DFT results

Calculations on the TaReO6 (110) surface (space group Cm) with r2SCAN+rVV10 yield a surface energy of 1.07 J/m2.